Calculated properties

Task: estimate the r²SCAN result for Ag3GeP7 (P21/m).
Answer: mean atomic volume 19.2 A^3/atom